Simulation summary

[isotropic Eliashberg theory in r2SCAN] RhAs (space group Pnma): superconducting critical temperature Tc (isotropic Migdal–Eliashberg, r2SCAN, with any spin–orbit coupling correction) = 0.5 K
[isotropic Eliashberg theory in r2SCAN] GaTi3O (space group Cmcm), spin-orbit: if heavy: superconducting critical temperature Tc (isotropic Migdal–Eliashberg, r2SCAN, with any spin–orbit coupling correction) = 2.6 K
[isotropic Eliashberg theory in r2SCAN] Ba3Rh (space group P-31m): superconducting critical temperature Tc (isotropic Migdal–Eliashberg, r2SCAN, with any spin–orbit coupling correction) = 0.0 K
[isotropic Eliashberg theory in r2SCAN] TiGeSi (space group Cmcm): superconducting critical temperature Tc (isotropic Migdal–Eliashberg, r2SCAN, with any spin–orbit coupling correction) = 0.0 K
[isotropic Eliashberg theory in r2SCAN] Ni2Sc (space group Fd-3m): superconducting critical temperature Tc (isotropic Migdal–Eliashberg, r2SCAN, with any spin–orbit coupling correction) = 0.0 K
[isotropic Eliashberg theory in r2SCAN] Cu4Rh (space group I4/m): superconducting critical temperature Tc (isotropic Migdal–Eliashberg, r2SCAN, with any spin–orbit coupling correction) = 0.0 K
[isotropic Eliashberg theory in r2SCAN] Sc5Si6 (space group Cmmm): superconducting critical temperature Tc (isotropic Migdal–Eliashberg, r2SCAN, with any spin–orbit coupling correction) = 0.0 K
[isotropic Eliashberg theory in r2SCAN] Ti3GeN2 (space group P63/mmc): superconducting critical temperature Tc (isotropic Migdal–Eliashberg, r2SCAN, with any spin–orbit coupling correction) = 3.1 K
[isotropic Eliashberg theory in r2SCAN] NiCa3Li (space group P21/m): superconducting critical temperature Tc (isotropic Migdal–Eliashberg, r2SCAN, with any spin–orbit coupling correction) = 0.0 K
[Eliashberg theory (on r2SCAN's linear response, with PBEsol's spin-orbit correction)] SnNbHf (space group Cmce), spin-orbit: if heavy: superconducting critical temperature Tc (isotropic Migdal–Eliashberg, r2SCAN, with any spin–orbit coupling correction) = 0.0 K, superconducting transition temperature from anisotropic Eliashberg theory in r2SCAN, including any correction for spin-orbit coupling = 0.0 K, λ = 0.286, Allen–Dynes logarithmic average frequency = 13.6 meV, Sommerfeld coefficient γ (r2SCAN, SOC-corrected where applicable) = 3.89 mJ/(mol K²), λ⟨ω²⟩ (r2SCAN, with any SOC correction) = 87 meV²
[isotropic Eliashberg theory in r2SCAN] Sc3Se2S2 (space group C2/m): superconducting critical temperature Tc (isotropic Migdal–Eliashberg, r2SCAN, with any spin–orbit coupling correction) = 0.0 K
[Eliashberg theory (on r2SCAN's linear response, with PBEsol's spin-orbit correction)] Sn4AgRu (space group I422), spin-orbit: if heavy: superconducting critical temperature Tc (isotropic Migdal–Eliashberg, r2SCAN, with any spin–orbit coupling correction) = 0.5 K, superconducting transition temperature from anisotropic Eliashberg theory in r2SCAN, including any correction for spin-orbit coupling = 0.5 K, electron-phonon mass enhancement parameter λ at the r2SCAN level, after any spin-orbit coupling correction = 0.46, r2SCAN logarithmically averaged phonon energy ħω_log, with the spin-orbit coupling correction if any = 10.7 meV, Sommerfeld coefficient γ (r2SCAN, SOC-corrected where applicable) = 7.11 mJ/(mol K²), clean-limit λL (r2SCAN, SOC-corrected where applicable) = 62 nm